W at the [1-10]-tilt Σ3 (112) coherent twin boundary in body-centered cubic Mo (substituting for Mo, 8.22 solute atoms per nm²) was studied in PBEsol + Landauer transport (remark: the same calculation in r2SCAN missed its lab check on pure metals' clean boundaries; the solute hardly binds there; the solute's site lies off the boundary plane; may not be converged), where its excess specific resistance relative to the clean boundary equals 0.039 fΩ m², its specific resistance (resistance × area) equals 0.687 fΩ m², its mean electron reflection probability equals 46.0 % and its areal Landauer conductance equals 0.6694 ×10¹⁵ S/m².

Within PBEsol + Landauer transport, Mg at the Σ5 (210)[001] symmetric tilt grain boundary in fcc Rh (substituting for Rh, 6.19 solute atoms per nm²) (remark: the same calculation in r2SCAN missed its lab check on pure metals' clean boundaries; may not be converged) is found to have an excess specific resistance relative to the clean boundary of 0.273 fΩ m², a specific resistance (resistance × area) of 0.591 fΩ m², a mean electron reflection probability of 58.0 % and an areal Landauer conductance of 0.9825 ×10¹⁵ S/m².

Al at the Σ3 (111)[1-10] symmetric tilt grain boundary (coherent twin) in fcc Cu (substituting for Cu, 1.51 solute atoms per nm²) was studied in r2SCAN + Landauer transport (remark: this method missed its lab check on pure metals' clean boundaries; the solute hardly binds there; the solute's site lies off the boundary plane; may not be converged), where its excess specific resistance relative to the clean boundary equals 0.011 fΩ m², its specific resistance (resistance × area) equals 0.0361 fΩ m², its mean electron reflection probability equals 3.87 % and its areal Landauer conductance equals 1.073 ×10¹⁵ S/m².

the (21-31) twin boundary in hcp ruthenium containing titanium impurities (substituting for Ru, 1.07 solute atoms per nm²) was studied in PBEsol + Landauer transport (remark: the same calculation in r2SCAN missed its lab check on pure metals' clean boundaries; may not be converged), where its excess specific resistance relative to the clean boundary equals 0.026 fΩ m², its specific resistance (resistance × area) equals 0.793 fΩ m², its mean electron reflection probability equals 54.5 % and its areal Landauer conductance equals 0.6873 ×10¹⁵ S/m².

sulfur on the Ni sublattice at the Σ3 (112)[1-10] symmetric tilt grain boundary in NiAl with the CsCl structure (1.24 solute atoms per nm²) was studied in PBEsol + Landauer transport (remark: the same calculation in r2SCAN missed its lab check on pure metals' clean boundaries; may not be converged), where its excess specific resistance relative to the clean boundary equals 0.241 fΩ m², its specific resistance (resistance × area) equals 0.522 fΩ m², its mean electron reflection probability equals 35.4 % and its areal Landauer conductance equals 0.6787 ×10¹⁵ S/m².